[r²SCAN+SOC] Y4InS2 (P21/m), Sn substituting for In, 1 in 4: electronic density of states near the Fermi level (within about 0.4 eV) = 0.590 states/eV per atom
[PBEsol] Sn3Cu2Au (R-3c), neutral vacant tin site (Va_Sn), 24-atom cell: electronic density of states near the Fermi level (within about 0.4 eV) = 0.364 states/eV per atom
[vdW-DF-cx] FeNiAl2 (P4/mmm), Au substituting for Ni, 1 in 8: electronic density of states near the Fermi level (within about 0.4 eV) = 0.571 states/eV per atom
[HSE06] TaZn2Ga4 (I4/mmm), neutral Ta vacancy, 28-atom cell: electronic density of states near the Fermi level (within about 0.4 eV) = 0.172 states/eV per atom